transition-state theory on rev-vdW-DF2//r²SCAN+rVV10 predicts that the reaction O-H* + WF6 → O-WF5* + HF (first ligand exchange) on dried amorphous SiO2, with strained, exposed Si and 1.4 free OH per nm² (1.45 nm² cell) (remark: r2SCAN+rVV10 missed its lab check on barriers; one patch of a glass that a learned potential made) has a log10 of the rate of crossing the barrier in s⁻¹ (from the gas at 1 Torr, per free site, 100 °C) of -4.7, a log10 of the rate of crossing the barrier in s⁻¹ (from the gas at 1 Torr, per free site, 200 °C) of -3.6, a log10 of the rate of crossing the barrier in s⁻¹ (from the gas at 1 Torr, per free site, 300 °C) of -2.8 and a log10 of the rate of crossing the barrier in s⁻¹ (from the gas at 1 Torr, per free site, 400 °C) of -2.2.